Computed values

Within r2SCAN+rVV10, the reaction Si-N + H2O → Si-OH + H-N of one molecule with one Si-N bond in Si$_{4}$O$_{5}$N$_{2}$ in non-crystalline form (3-bond average, typical sites) (remark: this method missed its lab check on reaction energies; a learned potential made the glass; at some sites the attacked bond doesn't fully break) is found to have a Δ$_{r}$E relative to the infinitely separated molecule and glass, negative if exoergic of 0.45 eV.

cyclo[CCCHCHCH]* -> CCHCHCHC* on Al/Ni-terminated NiAl(110) was studied in optB88-vdW//rev-vdW-DF2 (remark: not checked against measurements), where its ΔE of reaction with adsorbates at infinite separation equals -0.06 eV.

The reaction MoCl5 → MoCl4* + Cl* at a full inhibitor layer of butylsilane (bound by SiH3(nBu) + H* → SiC4H11* + H2; 2.7 per nm²), less one molecule per cell, on non-crystalline Al$_{2}$O$_{3}$ with 7.2 surface OH groups per square nanometer (1.11 nm² periodic slab model) was studied in HSE06-D3(BJ)//r2SCAN+rVV10 (remark: not checked against measurements; in the adsorbed product the ligand only bridges to the surface; one patch of a glass that a learned potential made; the slab has a lower form), where its energy change of reaction from isolated reactants to adsorbed products equals -1.27 eV.

Within r2SCAN+rVV10, the reaction SiHCl3(g) → SiHCl2* + Cl* (dissociative adsorption; SiHCl2 goes to the Si atom and Cl to the Sb atom) at the two atoms of one dimer (bare Si and bare Sb) on otherwise hydrogen-terminated Si(001) 2x1 surface (2.36 nm² simulation cell) (remark: not checked against measurements; other bonds change too; the surface rearranged as it relaxed) is found to have an energy change on going from the separated reactants to the product of -0.05 eV.

Within optB88-vdW//rev-vdW-DF2, the reaction H2* + Cl* → HCl* + H* on Al-terminated θ-CuAl2(001) (remark: not checked against measurements) is found to have a ΔE of reaction with adsorbates at infinite separation of 1.40 eV.

Within RPBE//rev-vdW-DF2, the reaction SiClI* → SiCl* + I* on Ru/Si-terminated CsCl-type RuSi(110) (remark: not checked against measurements) is found to have a ΔE of reaction with adsorbates at infinite separation of -0.28 eV.

Within r2SCAN+rVV10//rev-vdW-DF2, the reaction SiH3SiH2SiH2* → SiH2SiH2* + SiH3* on Si-terminated Mo5Si3(110) (remark: not checked against measurements; a bond is so stretched that an adsorbate may be little more than its pieces) is found to have a ΔE of reaction with adsorbates at infinite separation of -1.02 eV.

the surface step Al(CH$_{3}$)$_{3}$Cl* + Rh(CO)$_{2}$* → Al(CH$_{3}$)$_{2}$Cl* + Rh(CH$_{3}$)(CO)$_{2}$* on the Al/Rh-terminated (110) face of RhAl was studied in RPBE//rev-vdW-DF2 (remark: this method puts whole depositions too far uphill; a pose with a barely broken bond is lower), where its ΔE of reaction with adsorbates at infinite separation equals -0.43 eV.

N$_{2}$H$_{4}$(ads) → NH$_{2}$NH(ads) + H(ads) on the Rh(111) surface was studied in rev-vdW-DF2 (remark: not checked against measurements), where its ΔE of reaction with adsorbates at infinite separation equals -0.40 eV.

Within RPBE//rev-vdW-DF2, the reaction Mo(acac)2* + O* → Mo(acac)* + CH3C(O)2CHC(CH3)O* on Mo(321) (acac: acetylacetonate) (remark: this method puts whole depositions too far uphill) is found to have a ΔE of reaction with adsorbates at infinite separation of -0.07 eV.

Hf(HI)N* formation from Hf(NH)I* on Hf/N-terminated HfN(100) was studied in r2SCAN+rVV10//rev-vdW-DF2 (remark: this method puts whole depositions too far uphill; the program warned about an electronic state), where its ΔE of reaction with adsorbates at infinite separation equals 3.32 eV.

Within rev-vdW-DF2//r2SCAN+rVV10, the reaction OH* + phenol → OPh* + H2O on non-crystalline SiO$_{2}$ with 4.1 surface OH groups per square nanometer (1.45 nm² periodic slab model) (remark: not checked against measurements; one patch of a glass that a learned potential made; the slab has a lower form) is found to have an energy change of reaction from isolated reactants to adsorbed products of -0.60 eV, an E(separated products) − E(separated reactants) of -0.07 eV and a by-product desorption energy of 0.53 eV.

The reaction Cl* + H* → HCl(g) (recombinative desorption) at the two atoms of one dimer (Si-Cl and Si-H) on otherwise H-covered Si(001)-2×1, strained by +3.0% in its plane (2.51 nm² cell) was studied in rev-vdW-DF2//r2SCAN+rVV10 (remark: not checked against measurements), where its reaction energy to the separated products equals 2.79 eV, its E$_{rxn}$, adsorbed final state, no desorption equals 2.53 eV and its product desorption energy equals 0.26 eV.

Within RPBE//rev-vdW-DF2, NO* → N* + O* on Ni/Si-terminated NiSi(111) (remark: not checked against measurements) is found to have a ΔE of reaction with adsorbates at infinite separation of -2.57 eV.

the reaction SiBr2CH3* → SiBrCH3* + Br* on Si-terminated C49-TiSi2(021) (axes a < c < b) was studied in optB88-vdW//rev-vdW-DF2 (remark: not checked against measurements), where its ΔE of reaction with adsorbates at infinite separation equals -0.54 eV.

the reaction CH2NH2* → CHNH2* + H* on Al/Ir-terminated IrAl(110) was studied in rev-vdW-DF2 (remark: not checked against measurements), where its ΔE of reaction with adsorbates at infinite separation equals -0.29 eV.